formula; system; functional; C-Si distance at the transition state (a bond that the reaction forms) [Å]; Al-F distance at the transition state (a bond that the reaction forms) [Å]; Al-C distance at the transition state (a bond that the reaction breaks) [Å]; F-Si distance at the transition state (a bond that the reaction breaks) [Å]; lower bound on the transition state's imaginary frequency [cm-1]
α-cristobalite SiO2(101) with 4.9 F per nm²; ligand transfer F* + AlF(CH3)2 → CH3* + AlF2(CH3), which hands CH3 to a top Si atom (originally bonded to 3 O and 1 F), 1.63 nm² cell; r²SCAN+rVV10; 2.21; 1.83; 2.05; 1.74; 53